Computed values

transition-state theory on r²SCAN+rVV10 run on amorphous Si₃N₄ surface with 4.3 NH₂ nm⁻² and 4.3 NH nm⁻², Si2Cl6 adsorbed, 1.16 nm² periodic slab, gas held at 10 Pa (remark: not checked against measurements; includes a surface proton's move; one patch of a glass that a learned potential made; the slab has a lower form) finished: log10 of the equilibrium fractional coverage by the intact molecule, ignoring reactions (250 °C) = -4.0
transition-state theory on optB88-vdW//r²SCAN+rVV10 run on amorphous SiO2 with 4.1 OH per nm², H2O adsorbed on a full inhibitor layer of trimethoxy(propyl)silane (bound by Si(nPr)(OMe)3 + H* → SiC5H13O2* + CH4O; 2.8 per nm²), 1.45 nm² cell, gas at 10 Pa (remark: r2SCAN+rVV10 missed its lab check on layers' densities and losses; one patch of a glass that a learned potential made; the slab has a lower form) finished: log10 of the equilibrium fractional coverage by the intact molecule, ignoring reactions (250 °C) = -8.0
transition-state theory on rev-vdW-DF2//r²SCAN+rVV10 run on clean (0001) surface of cobalt, tetrakis(dimethylamido)hafnium adsorbed on a full inhibitor layer of aniline (bound by aniline → C6H6N* + ½ H2; 2.0 per nm²), less one molecule per cell,, 1.47 nm² periodic slab, gas held at 10 Pa (remark: not checked against measurements; it binds more strongly between the inhibitors; rates may be too high at low temperature; with estimated vibrations) finished: log10 of the equilibrium fractional coverage by the intact molecule, ignoring reactions (250 °C) = -6.0
transition-state theory on optB88-vdW//r²SCAN+rVV10 run on Si(110) slab with one H adsorbed on each Si atom of the top layer, AsH3 adsorbed, 1.25 nm² periodic slab, gas held at 10 Pa (remark: not checked against measurements) finished: log10 of the equilibrium fractional coverage by the intact molecule, ignoring reactions (250 °C) = -8.5
transition-state theory on HSE06-D3(BJ)//r²SCAN+rVV10 run on OH-terminated amorphous Al₂O₃ (7.2 OH nm⁻²), WCl5 adsorbed on a full inhibitor layer of acetylacetone (enol) (bound by Hacac + OH* → C5H7O2* + H2O; 3.6 per nm²), 1.11 nm² periodic slab, gas held at 10 Pa (remark: not checked against measurements; one patch of a glass that a learned potential made; the slab has a lower form; with estimated vibrations) finished: log10 of the equilibrium fractional coverage by the intact molecule, ignoring reactions (400 °C) = -8.2
transition-state theory on optB88-vdW//r²SCAN+rVV10 run on OH-terminated amorphous HfO₂ (6.7 OH nm⁻²), (1,3-cyclohexadiene)(p-cymene)ruthenium adsorbed, 1.19 nm² periodic slab, gas held at 10 Pa (remark: not checked against measurements; one patch of a glass that a learned potential made) finished: log10 of the equilibrium fractional coverage by the intact molecule, ignoring reactions (250 °C) = -0.3
transition-state theory on r²SCAN+rVV10 run on clean (110) surface of molybdenum, triethylaluminium adsorbed on a full inhibitor layer of (dimethylamino)trimethylsilane (bound by SiMe3(NMe2) → SiC5H14N* + ½ H2; 2.0 per nm²), 1.54 nm² periodic slab, gas held at 10 Pa (remark: not checked against measurements; the inhibitors move aside, over an unknown barrier; with estimated vibrations) finished: log10 of the equilibrium fractional coverage by the intact molecule, ignoring reactions (250 °C) = -0.3
transition-state theory on r²SCAN+rVV10 run on W native oxide, modeled as a-WO₃ with 4.1 OH/nm², tetraisopropoxohafnium adsorbed, 1.46 nm² periodic slab, gas held at 10 Pa (remark: not checked against measurements; one patch of a glass that a learned potential made) finished: log10 of the equilibrium fractional coverage by the intact molecule, ignoring reactions (250 °C) = 0.0
transition-state theory on r²SCAN+rVV10 run on clean (0001) surface of ruthenium, H2 adsorbed on a full inhibitor layer of ethanethiol (bound by EtSH → C2H5S* + ½ H2; 6.3 per nm²), 1.57 nm² periodic slab, gas held at 10 Pa (remark: this method missed its lab check on layers' densities and losses) finished: log10 of the equilibrium fractional coverage by the intact molecule, ignoring reactions (250 °C) = -6.6
transition-state theory on rev-vdW-DF2//r²SCAN+rVV10 run on clean (111) surface of copper, RuO4 adsorbed on a full inhibitor layer of diethyl sulfide (bound by Et2S → C4H9S* + ½ H2; 2.7 per nm²), 1.48 nm² periodic slab, gas held at 10 Pa (remark: not checked against measurements; the inhibitors move aside, over an unknown barrier; with estimated vibrations) finished: log10 of the equilibrium fractional coverage by the intact molecule, ignoring reactions (250 °C) = 0.0
transition-state theory on rev-vdW-DF2//r²SCAN+rVV10 run on clean (110) surface of tungsten, (cyclopentadienyl)tris(dimethylamido)hafnium adsorbed on a full inhibitor layer of ethanol (bound by EtOH → C2H5O* + ½ H2; 6.7 per nm²), less one molecule per cell,, 1.48 nm² periodic slab, gas held at 10 Pa (remark: not checked against measurements; its electronic state is in doubt; the reference layer relaxed to a lower form; with estimated vibrations) finished: log10 of the equilibrium fractional coverage by the intact molecule, ignoring reactions (250 °C) = -9.4
transition-state theory on optB88-vdW//r²SCAN+rVV10 run on amorphous Ta2O5 with 4.7 OH per nm², MoO2Cl2 adsorbed on a full inhibitor layer of bis(dimethylamino)dimethylsilane (bound by SiMe2(NMe2)2 + H* → SiC4H12N* + C2H7N; 3.1 per nm²), less one molecule per cell,, 1.27 nm² cell, gas at 10 Pa (remark: not checked against measurements; a better pose may have been missed; one patch of a glass that a learned potential made; the slab has a lower form; with estimated vibrations) finished: log10 of the equilibrium fractional coverage by the intact molecule, ignoring reactions (400 °C) = -9.0
transition-state theory on rev-vdW-DF2//r²SCAN+rVV10 run on TiN (100), bare, RuO4 adsorbed on a full inhibitor layer of butanal (bound by butanal → C4H7O* + ½ H2; 5.6 per nm²), 1.78 nm² periodic slab, gas held at 10 Pa (remark: not checked against measurements; each molecule is taken to wait as the bound ion; the adsorbed precursor is ionized, so this holds only at about one per cell; with estimated vibrations) finished: log10 of the equilibrium fractional coverage by the intact molecule, ignoring reactions (250 °C) = -4.1
transition-state theory on optB88-vdW//r²SCAN+rVV10 run on bare Si0.5Ge0.5(100), with buckled dimers (p(2×2)), Si2H6 adsorbed, 1.22 nm² cell, gas at 10 Pa (remark: not checked against measurements; one random arrangement of the alloy) finished: log10 of the equilibrium fractional coverage by the intact molecule, ignoring reactions (250 °C) = -6.3
transition-state theory on optB88-vdW//r²SCAN+rVV10 run on OH-covered wurtzite CoO(0001) (5.7 bridging OH/nm²) as a model for the native oxide on Co, tricarbonyl(trimethylenemethane)ruthenium adsorbed on a full inhibitor layer of acetylacetone (enol) (bound by Hacac + OH* → C5H7O2* + H2O; 2.8 per nm²), less one molecule per cell,, 1.40 nm² periodic slab, gas held at 10 Pa (remark: not checked against measurements; this method nearly closes the oxide's gap; with estimated vibrations) finished: log10 of the equilibrium fractional coverage by the intact molecule, ignoring reactions (250 °C) = -6.9
transition-state theory on HSE06-D3(BJ)//r²SCAN+rVV10 run on amorphous TiO2 with 4.1 OH per nm², HfCl4 adsorbed, 1.46 nm² cell, gas at 10 Pa (remark: not checked against measurements; one patch of a glass that a learned potential made) finished: log10 of the equilibrium fractional coverage by the intact molecule, ignoring reactions (250 °C) = 0.0